First-principles data

formula  space group  system  method  remark  result
HfTa2  P6/mmm  -  r2SCAN+SOC  -  density of states within about 0.2 eV of the Fermi level 1.052 states/eV per atom; mean Fermi velocity 3.660 10⁵ m/s
LiCu3  Pm-3m  -  PBEsol  -  density of states within about 0.2 eV of the Fermi level 0.344 states/eV per atom
TaV5W2  I4/mmm  -  HSE06  -  density of states within about 0.2 eV of the Fermi level 1.042 states/eV per atom
Pd2AgSn  Fm-3m  -  r²SCAN  -  density of states within about 0.2 eV of the Fermi level 0.362 states/eV per atom; mean Fermi velocity 9.983 10⁵ m/s
Fe3CoMn2  P4/mmm  -  PBEsol  doubtful  density of states within about 0.2 eV of the Fermi level 1.207 states/eV per atom; spin polarisation near the Fermi level -15.00 %; shear modulus (Hill average) 147.9 GPa; Young's modulus (Hill average) 360.8 GPa; elastic constant C11 490.8 GPa; elastic constant C12 18.47 GPa
Zr3Ti3Te4  Amm2  +2% uniaxial strain along [100], other dimensions held  rVV10  doubtful  density of states within about 0.2 eV of the Fermi level 0.672 states/eV per atom
Pt5Zn  Cmmm  -  r2SCAN+SOC  -  density of states within about 0.2 eV of the Fermi level 0.795 states/eV per atom
Cu3AlS4  I-42m  +2.25% uniaxial strain along [001], other dimensions held  LDA  -  density of states within about 0.2 eV of the Fermi level 0.696 states/eV per atom
BaAg2Al3  P6/mmm  -  r2SCAN+D3(BJ)-ATM  -  density of states within about 0.2 eV of the Fermi level 0.336 states/eV per atom
TaNi5  P-62m  -  BEEF-vdW  -  density of states within about 0.2 eV of the Fermi level 0.826 states/eV per atom
NbSn2  I4/mmm  -  r²SCAN  -  density of states within about 0.2 eV of the Fermi level 0.365 states/eV per atom; mean Fermi velocity 6.249 10⁵ m/s; Drude plasma energy (mean over directions) 4.490 eV; Drude plasma energy (in the basal plane) 4.837 eV; Drude plasma energy (along c) 3.698 eV; resistivity times mean free path, ρλ (mean over directions) 17.16 10⁻¹⁶ Ω m²
TaMoGe2Si2  C2/m  -  PBEsol  -  density of states within about 0.2 eV of the Fermi level 0.280 states/eV per atom; shear modulus (Hill average) 149.8 GPa; Young's modulus (Hill average) 354.7 GPa; Drude plasma energy (mean over directions) 4.045 eV; resistivity times mean free path, ρλ (mean over directions) 17.82 10⁻¹⁶ Ω m²; Poisson's ratio (Hill average) 0.184